a-InGaZnO4 (cooling rate 3 K/ps), O atom (bonded to 2 In and 2 Zn; 2.83 Å from the defect) at an O vacancy holding two H (charge +2; as one H on metal and a hydroxyl; the missing O was bonded to 2 In and 1 Zn; nearest metals In at 2.1 Å, Zn at 2.1 Å, In at 2.2 Å, Ga at 2.9 Å and Zn at 3.4 Å)
functional: LAK on r2SCAN geometries
remark: such values missed their lab check; a learned potential made the glass
C_Q (e²qQ/h) of ¹⁷O: -2.27 MHz